Simulation summary

We ran DFT-r2SCAN on ZrNiRhZn (space group F-43m, no. 216) and found that its wavelength (dip in reflectance) is 660 nm and its reflectance (dip in reflectance) is 37 %.
When Cu3Te2 (space group P4mm, no. 99) is calculated with DFT-r2SCAN, the wavelength (dip in reflectance) is 690 nm and the reflectance (dip in reflectance) is 12 %.
When Sc2MgNb (space group P4/mmm, no. 123) is calculated with DFT-r2SCAN, the wavelength (dip in reflectance) is 470 nm and the reflectance (dip in reflectance) is 52 %.
When Sc2NiP2 (space group P63/mmc, no. 194) is calculated with DFT-r2SCAN, the wavelength (dip in reflectance) is 430 nm and the reflectance (dip in reflectance) is 37 %.
We ran r²SCAN+rVV10 on LiRaPo2 (space group P4/nmm, no. 129) and found that its wavelength (dip in reflectance) is 570 nm and its reflectance (dip in reflectance) is 10 %.
When Sc5Ir4Pt (space group P4/mmm, no. 123) is calculated with DFT-r2SCAN, the wavelength (dip in reflectance) is 410 nm and the reflectance (dip in reflectance) is 29 %.
We ran r²SCAN+rVV10 on Y3SbTe2 (space group P-3m1, no. 164) and found that its wavelength (dip in reflectance) is 740 nm and its reflectance (dip in reflectance) is 12 %.
When HfPd2 (space group I4/mmm, no. 139) is calculated with DFT-r2SCAN, the wavelength (dip in reflectance) is 480 nm and the reflectance (dip in reflectance) is 35 %.
When SrLa3Pt8 (space group R3m) is calculated with DFT-r2SCAN, the wavelength (dip in reflectance) is 490 nm and the reflectance (dip in reflectance) is 48 %.
When Zr2WAl3 (space group R-3m, no. 166) is calculated with DFT-r2SCAN, the wavelength (dip in reflectance) is 510 nm and the reflectance (dip in reflectance) is 46 %.
When Am2ON (space group R-3m, no. 166) is calculated with DFT-r2SCAN, the wavelength (dip in reflectance) is 620 nm and the reflectance (dip in reflectance) is 27 %.
When Ta2Mo (space group P4/mmm, no. 123) is calculated with DFT-r2SCAN, the wavelength (dip in reflectance) is 520 nm and the reflectance (dip in reflectance) is 49 %.
When Pt3AgB (space group P-6m2, no. 187) is calculated with DFT-r2SCAN, the wavelength (dip in reflectance) is 430 nm and the reflectance (dip in reflectance) is 47 %.
We ran DFT-r2SCAN on D022 VPd3 (space group I4/mmm) and found that its wavelength (dip in reflectance) is 560 nm and its reflectance (dip in reflectance) is 59 %.
We ran r²SCAN+rVV10 on AuSb4 (space group P21/c, no. 14) and found that its wavelength (dip in reflectance) is 460 nm and its reflectance (dip in reflectance) is 54 %.
When Np2AmO6 (space group P-3m1, no. 164) is calculated with r²SCAN+U, the wavelength (dip in reflectance) is 420 nm and the reflectance (dip in reflectance) is 14 %.